{"formula": "Cs2Ga2AsPO", "sg": "Cm", "xc": "OFR2", "energy of mixing from Cs2Ga2As2O and Cs2Ga2P2O in the C2/m structure [meV/atom]": 2.838}